Q: What does r2SCAN+rVV10 give for Cu2SnSeS2 (space group Cmc21)?
A: The bulk modulus K is 73 GPa.

Q: What does r2SCAN+rVV10 give for BaGa2Te4 (space group P4/nbm)?
A: The bulk modulus K is 26 GPa.

Task: estimate the r2SCAN meta-GGA result for K2Al2As2O7 (space group P-3m1).
Answer: bulk modulus K 61 GPa

Q: What does r2SCAN+rVV10 give for YZnAsO (space group P4/nmm)?
A: The bulk modulus K is 86 GPa.

Q: What does r2SCAN meta-GGA give for Al4As3P (space group P-43m)?
A: The bulk modulus K is 79 GPa.

Q: What does r2SCAN+rVV10 give for BaSI (space group C2/m)?
A: The bulk modulus K is 24 GPa.

Q: What does r2SCAN meta-GGA give for ErCr4Al8 (space group I4/mmm)?
A: The bulk modulus K is 99 GPa.

Q: What does r2SCAN+U give for NaV2O4 (space group C2/c)?
A: The bulk modulus K is 83 GPa.

Q: What does r2SCAN+rVV10 give for Ca5Sb3 (space group P6_3/mcm)?
A: The bulk modulus K is 41 GPa.

Task: estimate the r2SCAN meta-GGA result for Fe6Ge2Si (space group P-62m).
Answer: bulk modulus K 175 GPa

Task: estimate the r2SCAN meta-GGA result for TiNiB3 (space group Cmcm).
Answer: bulk modulus K 260 GPa

Q: What does r2SCAN meta-GGA give for ScMgMo (space group P4/nmm)?
A: The bulk modulus K is 74 GPa.